DFT results

An In atom (bonded to 4 O; to 5 O without the defect; 2.55 Å from the defect) at an O vacancy (charge 0; the missing O was bonded to 1 In and 2 Zn; nearest metals Zn at 1.7 Å, Zn at 1.7 Å, In at 2.5 Å, Ga at 3.6 Å and Zn at 3.6 Å) in amorphous InGaZnO$_{4}$ generated with a cooling rate of 270 K/ps was studied in r2SCAN (remark: not checked against measurements; a learned potential made the glass; with the core hole its sign may differ), where its initial-state In 1s core-level binding energy shift relative to the In average in the defect-free film equals 0.22 eV and its initial-state In 1s core-level binding energy shift relative to the same atom in the defect-free structure equals 0.36 eV.